DFT results

Q: What does r2SCAN+rVV10 give for TaNbO5 (space group Pnma)?
A: The cell volume per atom is 17.8 Å^3/atom.